Simulation summary

| compound | space group | system | method | remark | result | expt. |
|---|---|---|---|---|---|---|
| CaScSn₆ | P4/mmm | hafnium replacing calcium, 1 in every 4 substituted | rMS-RPBEl | - | density of electronic states g(E) within roughly 0.4 eV on either side of the Fermi level 0.492 states/eV per atom | - |
| CoAl₃ | Cmcm | - | HISS | - | density of electronic states g(E) within roughly 0.4 eV on either side of the Fermi level 0.194 states/eV per atom | - |
| Zr3PdCu2Al3 | P31m | neutral Zr-on-Cu antisite, 27-atom cell | r²SCAN | - | density of electronic states g(E) within roughly 0.4 eV on either side of the Fermi level 0.576 states/eV per atom | - |
| Hf2TaS4Te2 | P3m1 | Sb substituting for Ta, 1 in 4 | HSE06+D3(BJ) | - | density of electronic states g(E) within roughly 0.4 eV on either side of the Fermi level 0.227 states/eV per atom | - |
| ScMnPt₂ | P4/mmm | neutral antisite manganese on the scandium sublattice, cell size N_atoms = 32 | r²SCAN | - | density of electronic states g(E) within roughly 0.4 eV on either side of the Fermi level 0.317 states/eV per atom; spin polarisation in the vicinity of the Fermi level -54.27 %; total magnetic moment per cell 37.34 μ_B; maximum local spin moment 4.249 μ_B | - |
| W4Ni9 | R-3m | neutral W vacancy (16-fold site), 52-atom cell | SG4 | - | density of electronic states g(E) within roughly 0.4 eV on either side of the Fermi level 1.217 states/eV per atom | - |
| Ru₂IrCo₃ | Amm2 | silver replacing ruthenium (site 1 of 2), 1 in every 12 substituted | PBEsol | - | density of electronic states g(E) within roughly 0.4 eV on either side of the Fermi level 1.331 states/eV per atom; spin polarisation in the vicinity of the Fermi level 2.42 %; total magnetic moment per cell 12.78 μ_B; maximum local spin moment 1.046 μ_B | - |
| Ni₂AgAl₃ | P3m1 | - | r²SCAN | - | density of electronic states g(E) within roughly 0.4 eV on either side of the Fermi level 0.464 states/eV per atom | - |
| CeRh3B2 | P6/mmm | neutral Ce vacancy, 36-atom cell | r²SCAN | - | density of electronic states g(E) within roughly 0.4 eV on either side of the Fermi level 0.594 states/eV per atom; spin polarisation in the vicinity of the Fermi level 30.01 %; total magnetic moment per cell 4.38 μ_B; maximum local spin moment 0.841 μ_B | - |
| Sc₃HfAl₈ | Cm | neutral antisite hafnium on the aluminum sublattice (site 2 of 4), cell size N_atoms = 36 | MS-PBEl | - | density of electronic states g(E) within roughly 0.4 eV on either side of the Fermi level 0.550 states/eV per atom | - |
| AlB2-type MnB₂ | - | - | r²SCAN | - | density of electronic states g(E) within roughly 0.4 eV on either side of the Fermi level 0.147 states/eV per atom; maximum local spin moment 2.998 μ_B | ordered moment 2.6 μB (for Mn, 77 K) |
| Ti3ZnC2 | P63/mmc | neutral Zn vacancy, 48-atom cell | SOGGA | - | density of electronic states g(E) within roughly 0.4 eV on either side of the Fermi level 0.528 states/eV per atom | - |
| PtAu | P4/nmm | neutral N interstitial, 36-atom cell | r²SCAN | - | density of electronic states g(E) within roughly 0.4 eV on either side of the Fermi level 0.674 states/eV per atom | - |
| Zr₅Sn₃P | P6₃/mcm | arsenic replacing phosphorus, 1 in every 4 substituted | HISS | - | density of electronic states g(E) within roughly 0.4 eV on either side of the Fermi level 0.383 states/eV per atom | - |
| Au₈In₃ | C2/m | silver replacing indium (next to 11 Au and 1 In), 1 in every 9 substituted | PBEsol | - | density of electronic states g(E) within roughly 0.4 eV on either side of the Fermi level 0.280 states/eV per atom | - |
| Ca2LaAl9 | C2/m | - | optB88-vdW | - | density of electronic states g(E) within roughly 0.4 eV on either side of the Fermi level 0.431 states/eV per atom | - |
| HfZrTaTe₂Se₄ | Cm | - | HSE06+D3(BJ) | - | density of electronic states g(E) within roughly 0.4 eV on either side of the Fermi level 0.319 states/eV per atom; enthalpy of mixing ΔH_mix from the Cm end members HfZrTaTe₆ and HfZrTaSe₆ 22.53 meV per atom | - |
| Mg₉La₁₆Y₂ | Cm | long dopant–dopant distance | r²SCAN+SOC | - | density of electronic states g(E) within roughly 0.4 eV on either side of the Fermi level 1.152 states/eV per atom | - |
| Zr₂PtNi₃Si₄ | P-4m2 | neutral vacancy on the zirconium sublattice, cell size N_atoms = 40 | r²SCAN | - | density of electronic states g(E) within roughly 0.4 eV on either side of the Fermi level 0.420 states/eV per atom | - |
| RhPt₃Al₄ | R3 | palladium replacing platinum, 1 in every 12 substituted | r²SCAN+SOC | - | density of electronic states g(E) within roughly 0.4 eV on either side of the Fermi level 0.394 states/eV per atom | - |
| Ni2B | Pnma | neutral Ni vacancy (15-fold site), 24-atom cell | HSE06 | - | density of electronic states g(E) within roughly 0.4 eV on either side of the Fermi level 0.352 states/eV per atom | - |
| Fe₄Al₃Si | P4/mmm | germanium replacing aluminum (14-fold site), 1 in every 12 substituted | r²SCAN | - | density of electronic states g(E) within roughly 0.4 eV on either side of the Fermi level 0.726 states/eV per atom; spin polarisation in the vicinity of the Fermi level -43.72 %; total magnetic moment per cell 6.533 μ_B; maximum local spin moment 1.075 μ_B | - |
| Ca₂Au₄Zn₃Ga | C222 | nickel replacing gold (site 3 of 3), 1 in every 12 substituted | r²SCAN+rVV10 | - | density of electronic states g(E) within roughly 0.4 eV on either side of the Fermi level 0.406 states/eV per atom | - |
| Ti₁₅VMo₈Co₈ | F-43m | - | HSE12s | - | density of electronic states g(E) within roughly 0.4 eV on either side of the Fermi level 0.455 states/eV per atom | - |
| Ti₃CuAl₈ | Imm2 | neutral vacancy on the titanium sublattice (site 2 of 3), cell size N_atoms = 24 | LDA | - | density of electronic states g(E) within roughly 0.4 eV on either side of the Fermi level 0.504 states/eV per atom | - |
| tetragonal Pt₂Si | - | - | r²SCAN+rVV10 | - | density of electronic states g(E) within roughly 0.4 eV on either side of the Fermi level 0.264 states/eV per atom | - |
| Ba₂SrInO | P4/mmm | zirconium replacing barium, 1 in every 12 substituted | r²SCAN | - | density of electronic states g(E) within roughly 0.4 eV on either side of the Fermi level 0.547 states/eV per atom | - |
| MgZr₂In₅ | Pbam | - | r²SCAN+rVV10 | - | density of electronic states g(E) within roughly 0.4 eV on either side of the Fermi level 0.382 states/eV per atom | - |
| L21 Co₂FeAl | - | ruthenium replacing cobalt, 6.25% Ru doping | r²SCAN | - | density of electronic states g(E) within roughly 0.4 eV on either side of the Fermi level 0.371 states/eV per atom; spin polarisation in the vicinity of the Fermi level 4.09 %; total magnetic moment per cell 39.16 μ_B; maximum local spin moment 2.974 μ_B | - |
| ScSb | P6₃/mmc | - | rMS-RPBEl | doubtful | density of electronic states g(E) within roughly 0.4 eV on either side of the Fermi level 0.200 states/eV per atom | - |
| SrNi2Ga9 | P6/mmm | In substituting for Ga (2-fold site), 1 in 18 | HSE12s | - | density of electronic states g(E) within roughly 0.4 eV on either side of the Fermi level 0.283 states/eV per atom | - |
| Ag3CuAl3 | I4mm | Pb substituting for Ag (next to 4 Ag, 5 Al and 4 Cu), 1 in 15 | r²SCAN | - | density of electronic states g(E) within roughly 0.4 eV on either side of the Fermi level 0.318 states/eV per atom | - |